First-principles data

rhombohedral LaAlO3 in R-3c, Sc(Al) center, net spin 1 μB at charge +1 and 0 μB at charge 0; HSE06; generalised configuration coordinate offset ΔQ between the +1 and 0 charge states 2.45 amu^½ Å; maximum atomic displacement between charge states +1 and 0 0.19 angstrom
wurtzite GaN in P63mc, Li on Ga's site next to Mg on Ga's site, net spin 1 μB at charge -2 and 0 μB at charge -3; r²SCAN (remark: the pair isn't bound at some charges); generalised configuration coordinate offset ΔQ between the -2 and -3 charge states 1.54 amu^½ Å; maximum atomic displacement between charge states -2 and -3 0.17 angstrom